Pb on the Sn site (site 4 of 4) in Sn4PtS9Se in Cm, #8 (doped with 12.5% lead) was studied in DD-RSH-CAM, where its computed largest gap near E_F equals 1.696 eV and its computed HOMO-LUMO gap equals 1.696 eV.

Within PBEsol, the (11-20) surface of BeCdZnTe3 in P3m1 (8.5 Å film) is found to have a computed minimum direct band gap of 1.907 eV.

Sb on the Te site (site 3 of 7) in HgZn7SeTe7 in Pm, #6 (substituted fraction x = 1/14) was studied in LDA (remark: doubtful), where its M_tot per cell equals 0.300 Bohr magnetons and its maximum atom-resolved spin moment equals 0.088 Bohr magnetons.

Within r²SCAN+SOC, the (100) surface of ScPd2Cu in I4/mmm (6.0 Å film) is found to have a surface energy γ of 1.7 J/m^2.

Within r²SCAN+D3(BJ), In3GaP2Sb2 in R3m, #160 is found to have a density of states within about 0.4 eV of the Fermi energy of 0.031 states/eV per atom.

Ta5Ru in Cmmm was studied in PET-MAD-S 1.6 (machine-learned potential), where its min. optical phonon freq. at Γ (imag. as negative) equals 84.67 cm^-1.

An atomically thin sheet of GeSbTe3 in R3m, #160 (2-layer) was studied in HSE06, where its computed energy gap equals 0.0 eV.

Within PBEsol, In5AsSb4 in I-4 is found to have a G_Hill of 21.15 GPa, a polycrystalline Young's modulus (Hill) of 54.87 GPa, a single-crystal elastic constant C11 of 68.74 GPa, a single-crystal elastic constant C12 of 30.61 GPa, a single-crystal elastic constant C13 of 35.66 GPa and a single-crystal elastic constant C33 of 64.07 GPa.

The (010) surface of Pb2SnS3 in Pmmn (12.4 Å film) was studied in LDA (remark: doubtful: it includes the strain energy of another functional's geometry), where its surface energy γ equals 0.4 J/m^2.

LaBi2Sb2(010) in Cmcm, #63 (13.7 Å thick film) was studied in r2SCAN (remark: doubtful: it includes the strain energy of another functional's geometry), where its surface energy γ equals 0.3 J/m^2.

Cd2Zn3SSe4(100) in C2, #5 (4.6 Å thick film) was studied in HISS (remark: doubtful: it includes the strain energy of another functional's geometry), where its surface energy γ equals 0.7 J/m^2.

Within PBEsol, Fe3Al2B2 in Cmmm, #65 is found to have an aggregate compressional wave velocity V_P of 7.900 km/s, a transverse sound velocity v_t of the polycrystalline aggregate of 4.629 km/s and a θ_D from the mean sound velocity of 719.3 K.

K2VCl3F in Immm, #71 was studied in PBEsol (remark: not the ground state), where its G_Hill equals 14.96 GPa, its polycrystalline Young's modulus (Hill) equals 38.92 GPa, its maximum atom-resolved spin moment equals 2.281 Bohr magnetons, its polycrystalline Poisson's ratio ν (Hill average) equals 0.301, its aggregate compressional wave velocity V_P equals 4.437 km/s and its transverse sound velocity v_t of the polycrystalline aggregate equals 2.367 km/s.

The (001) surface of HfCrAl4 in Pmma (19.7 Å film) was studied in r2SCAN, where its density of states within about 0.2 eV of the Fermi energy equals 0.399 states/eV per atom, its electron spin polarization in an energy window around E_F equals -20.78 % and its maximum atom-resolved spin moment equals 3.405 Bohr magnetons.

Within PET-OMat-S (machine-learned potential), neutral antisite Ge on the Si sublattice (site 2 of 5) in W3MoGeSi7 in Imm2, #44 (36-atom cell, μ_i = μ_i(pure element)) is found to have a formation energy of 0.7 eV.

Hg substituting for Zn in CdZnO2 in P-4m2 (1 in 8) was studied in HSE06, where its computed largest gap near E_F equals 1.214 eV and its computed HOMO-LUMO gap equals 1.214 eV.

Sb substituting for Sn in tetragonal perovskite SnTiO3 in P4mm (1 in 8) was studied in r2SCAN, where its maximum atom-resolved spin moment equals 0.105 Bohr magnetons.

Within PBEsol, La3PSe2(010) in C2/m, #12 (6.4 Å thick film) (remark: doubtful) is found to have an electron work function of 2.7 eV.

Ba2CdAsBi(100) in Cmc21, #36 (9.4 Å thick film) was studied in PBEsol, where its VBM depth below vacuum equals 3.3 eV.

MgScRhZn(110) in F-43m, #216 (11.3 Å thick film) was studied in LDA, where its density of states within about 0.2 eV of the Fermi energy equals 0.720 states/eV per atom.

Within r²SCAN+rVV10, Fe2Co2PtNi(11-20) in P-3m1, #164 (8.1 Å thick film) is found to have a magnetic moment of 1.8 μB per atom.

Within r2SCAN, Cd on the Sn site in rutile SnO2 in P42/mnm, #136 (substituted fraction x = 1/8) (remark: doubtful: the moment doesn't fit the electron count, so bands are partly filled on this k-mesh) is found to have a M_tot per cell of 1.876 Bohr magnetons and a maximum atom-resolved spin moment of 0.239 Bohr magnetons.

Within PBEsol, BaLa3(110) in P4/mmm, #123 (13.1 Å thick film) is found to have a surface energy γ of 0.7 J/m^2.

Within r2SCAN, Zr2WTi2C5 in R3m, #160 is found to have a unit-cell parameter a of 3.173 Å and a cell parameter along the c axis of 38.86 Å.